We ran HSEsol+SOC on Ni2AuCd (P4/mmm) (+0.5% uniaxial strain along [100]) and found that its DOS near E_F (about ±0.2 eV) is 0.317 states/eV per atom and its average Fermi velocity is 6.541 10⁵ m/s. When Th2NBiO (P3m1) is calculated with DFT (PBEsol), the volume per atom is 21.5 A^3/atom. When InScN2 (R3m, No. 160) (biaxially strained by -1.5% in the (0001) plane, cell otherwise fixed) is calculated with hybrid DFT (HSE06), the calculated band gap E_g is 2.33 eV. We ran hybrid DFT (HSE06) on ZrSi (zirconium monosilicide) (Fm-3m, No. 225) (remark: doubtful: it includes the strain energy of another functional's geometry) and found that its ΔE_f is -0.78 eV/atom. When ZrSi (orthorhombic) is measured, the formation enthalpy is -35.4 kcal/mol. We ran hybrid DFT (HSE06) on Al2BaH2 (P-3m1, No. 164) and found that its ΔE_f is -0.41 eV/atom. We ran DFT (r2SCAN) on Cd2ZnC3N6 (C2/m, No. 12) (+2% biaxial strain parallel to (010)) and found that its calculated smallest direct gap is 2.752 eV. We ran MACE-MPA-0 (machine-learned potential) on Zn2La3 (I4/mmm, No. 139) and found that its VRH shear modulus G is 19.04 GPa, its Young's modulus (Voigt–Reuss–Hill average) is 48.61 GPa, its C11 is 54.03 GPa, its C12 is 28.34 GPa, its C13 is 26.99 GPa and its C33 is 53.14 GPa. We ran DFT (PBEsol) on SnAu2Sb2 (C2/m, No. 12) and found that its DOS near E_F (about ±0.4 eV) is 0.476 states/eV per atom. When RbAuSe (Cmcm) is calculated with DFT-LDA, the orientationally averaged effective hole mass (harmonic average) is 0.675 m_0. When HgSnTeSe (Cm, No. 8) is calculated with DFT-LDA, the volume per atom is 30.6 A^3/atom. We ran hybrid DFT (HSE06) on Pt3Hf (Pm-3m, No. 221) (using the VPt3 cell parameters) (remark: without LO-TO splitting) and found that its top zone-centre optical mode is 202 cm⁻¹. We ran GLLB-SC on Mg2CaSb2 (P-3m1, No. 164) (+3% biaxial strain parallel to (0001)) and found that its orientationally averaged effective hole mass (harmonic average) is 0.248 m_0.